Calculated properties

1. Li2Sb2Se3S (space group P1), neutral Li-on-S antisite, 32-atom cell, from the pure elements: RPBE (remark: doubtful: it includes the strain energy of another functional's geometry) defect formation energy 0.88 eV
2. rhombohedral LaYAl$_{2}$O$_{6}$ (space group R32, No. 155), Al$_{\mathrm{Y}}^{×}$, relative to the pure elements, supercell of 40 atoms: PBEsol defect formation energy 4.24 eV
3. TaSSe (space group P63mc), neutral Ta vacancy, 24-atom cell, from the pure elements: rev-vdW-DF2 (remark: doubtful: it includes the strain energy of another functional's geometry) defect formation energy 4.31 eV
4. orthorhombic hafnium orthosilicate (space group Cmmm, No. 65), V$_{\mathrm{Si}}^{×}$, relative to the pure elements, supercell of 24 atoms: SevenNet-l3i5+D3(BJ) (machine-learned potential) defect formation energy 11.86 eV
5. monoclinic MgCdZn$_{4}$O$_{6}$ (space group P2/m, No. 10), Mg$_{\mathrm{Zn}}^{×}$ (site 2 of 2), relative to the pure elements, supercell of 24 atoms: PBE (remark: doubtful: it includes the strain energy of another functional's geometry) defect formation energy -2.64 eV
6. Cd4SSeTe2 (space group P3m1), neutral Te monovacancy (V_Te) (site 1 of 2), 32-atom simulation cell, with respect to the elemental phases: PBE defect formation energy 2.30 eV
7. triclinic NiAl$_{7}$ (space group P$\bar{1}$, No. 2), V$_{\mathrm{Al}}^{×}$ (next to 11 Al and 1 Ni), supercell of 32 atoms, under nickel-rich conditions: r²SCAN (remark: doubtful: it includes the strain energy of another functional's geometry) defect formation energy 0.55 eV
8. trigonal ScAl$_{3}$O$_{6}$ (space group P$\bar{3}$m1, No. 164), Sc$_{\mathrm{Al}}^{×}$ (5-fold site), relative to the pure elements, supercell of 40 atoms: PBE (remark: doubtful: it includes the strain energy of another functional's geometry) defect formation energy 0.01 eV